Formula  System  Functional  Remark  Minimum segregation energy over all sites, relative to a substitutional site in bulk Cu (negative if bound) [eV]
Zn at the coincidence interface of Cu(111) with O-terminated α-quartz SiO2(0001)  one solute atom per 0.66 nm², matched at 4:1 surface cells, rotated by 0°, SiO2 strained by 2.8% and 2.8%  r²SCAN  not checked against measurements; an idealized interface, with no sites tried inside the SiO2  -0.42